Calculated properties

Crystal, Case, Theory, Remark, Zn 1s BE shift (initial state only) vs. mean Zn BE of the defect-free film [eV], "Zn 1s binding energy shift in the initial-state approximation, relative to the same atom without the defect [eV]"
amorphous InZnO_x (In/Zn = 1/2), "Zn atom (bonded to 4 O; 2.75 Å from the defect) at an O vacancy (charge +2; the missing O was bonded to 1 In and 3 Zn; nearest metals Zn at 2.3 Å, In at 2.4 Å, Zn at 2.8 Å, Zn at 2.9 Å and Zn at 3.0 Å)", r2SCAN meta-GGA, "not checked against measurements; a learned potential made the glass; without the cell's charged background, about 0.2 eV higher per unit of positive charge; with the core hole its sign may differ", 0.53, 0.37
amorphous In-Zn oxide (In:Zn = 1:5), "Zn atom (bonded to 4 O; 2.50 Å from the defect) at an O vacancy holding two H (charge +2; as one H on metal and a hydroxyl; the missing O was bonded to 2 In and 2 Zn; nearest metals Zn at 1.8 Å, In at 2.4 Å, In at 2.4 Å, Zn at 2.8 Å and Zn at 3.6 Å)", r2SCAN meta-GGA, "not checked against measurements; a learned potential made the glass; without the cell's charged background, about 0.2 eV higher per unit of positive charge; with the core hole its sign may differ", 0.26, 0.45